Formula & Space group & Case & Functional & Remark & Specific surface energy [J/m²] \\
\hline
ReIr$_{4}$(121) surface & I4/m & - & DFT-r2SCAN & - & 2.62 \\
UCoGa$_{5}$(100) surface & P4/mmm & - & DFT-r2SCAN & - & 1.46 \\
Er$_{6}$Cu$_{2}$Al(001) surface & Immm & - & DFT-r2SCAN & - & 1.30 \\
lead metaborate(101) surface & P2/c & - & DFT-r2SCAN & perhaps lowered by a distortion & 0.17 \\
ThNH(001) surface & P4/nmm & - & DFT-r2SCAN & - & 0.88 \\
NaY$_{2}$CuSe$_{4}$(130) surface & Cmcm & - & DFT-r2SCAN & - & 0.48 \\
Pd5Ge3 & C2/c & (021) surface & DFT-r2SCAN & - & 1.03 \\
Sr3CuZn2Si3 & Cmcm & (011) surface & DFT-r2SCAN & - & 0.90 \\
Na5WSbSe8 & Pnc2 & (001) surface & r2SCAN+rVV10 & - & 0.25 \\
TaPt$_{3}$(12$\bar{2}$) surface & P2$_{1}$/m & - & DFT-r2SCAN & - & 2.22 \\
YZrRe$_{2}$Os$_{2}$(130) surface & Cmc2$_{1}$ & - & DFT-r2SCAN & - & 2.62 \\
LaZr3N5 & C2/m & (10-2) surface & DFT-r2SCAN & - & 1.65 \\
Cu2O & Pn-3m & (221) surface & r2SCAN+U+rVV10 & - & 1.00 \\
HgCd$_{2}$F$_{6}$(10$\bar{1}$2) surface & P$\bar{6}$ & - & r2SCAN+rVV10 & - & 0.85 \\
ZnGaGeN$_{3}$(310) surface & Cc & - & r2SCAN+rVV10 & - & 2.21 \\
α-lanthanum disulphide(10$\bar{2}$) surface & - & - & r2SCAN+rVV10 & - & 0.81 \\
BaLa$_{2}$O$_{4}$(01$\bar{1}$2) surface & R$\bar{3}$m & - & r2SCAN+U & - & 0.79 \\
KTaW2Te3 & P21/m & (10-2) surface & r2SCAN+rVV10 & - & 0.31 \\
CuZnGaSe$_{3}$(010) surface & Cm & - & DFT-r2SCAN & - & 0.39 \\
Ba$_{2}$HfTaO$_{6}$(111) surface & Fm$\bar{3}$m & - & DFT-r2SCAN & - & 1.46 \\
Mn4Fe3Ga2 & P-1 & (011) surface & DFT-r2SCAN & - & 1.64 \\
Nd$_{7}$Sc$_{8}$ThO$_{24}$(001) surface & Pm & - & DFT-r2SCAN & - & 1.32 \\
BaGa4O7 & C2/c & (001) surface & DFT-r2SCAN & - & 1.04 \\
Sc$_{2}$TaC$_{2}$(01$\bar{1}$2) surface & P$\bar{3}$m1 & - & DFT-r2SCAN & - & 1.52 \\